First-principles data

## Al5Ni3Zr2 (#36)
DFT (r2SCAN) results
4d orbital population per Zr atom (occupied states): 3.2
occupied Zr 4d band centre relative to E_F: -2.26 eV
3d orbital population per Ni atom (occupied states): 8.9
occupied Ni 3d band centre relative to E_F: -2.28 eV
3p orbital population per Al atom (occupied states): 2.3
occupied Al 3p band centre relative to E_F: -3.29 eV